First-principles data

With HSE06//r²SCAN+rVV10, we obtain for the removal of one surface atom as HfF4(g) on initially adsorbate-free monoclinic HfO₂(001) (restructured, HF uptake of 8.5 molecules nm⁻²) (lateral cell area of 1.05 nm²) (remark: not checked against measurements; a rebuilt layer, which a real surface needn't reach; an upper bound) an energy required for removal at the least strongly held site found, any ligands being taken from the surface of 3.82 eV. With RPBE//r²SCAN+rVV10, we obtain for the removal of one surface atom as CuH(g) on initially bare Cu(100), after adsorbing 15.8 H per nm² (1.01 nm² cell) (remark: not checked against measurements; a rebuilt layer, which a real surface needn't reach; an upper bound) an energy required for removal at the least strongly held site found, any ligands being taken from the surface of 2.23 eV. Calculations on the removal of one surface atom as AlCl3(g) on Cl adsorbed on clean Al(111), coverage 14.5 nm⁻² (lateral cell area of 0.83 nm²) with RPBE//r²SCAN+rVV10 (remark: not checked against measurements; a rebuilt layer, which a real surface needn't reach; an upper bound) yield an energy required for removal at the least strongly held site found, any ligands being taken from the surface of -0.15 eV. With RPBE//r²SCAN+rVV10, we obtain for the removal of one surface atom as SiCl2(g) on mixed H/Cl-terminated Si(110), made from the one-H-per-top-Si-atom surface by replacing 4.8 H per nm² with Cl (lateral cell area of 1.25 nm²) (remark: not checked against measurements; an upper bound) an energy required for removal at the least strongly held site found, any ligands being taken from the surface of 3.60 eV. With RPBE//r²SCAN+rVV10, we obtain for the removal of one surface atom as GeO(g) on Cl-terminated Si₀.₅Ge₀.₅(100)-(2×1) (one Cl per dimer atom) after adsorption of 13.1 O atoms/nm² (lateral cell area of 1.23 nm²) (remark: not checked against measurements; a rebuilt layer, which a real surface needn't reach; an upper bound; one random arrangement of the alloy) an energy required for removal at the least strongly held site found, any ligands being taken from the surface of 3.30 eV.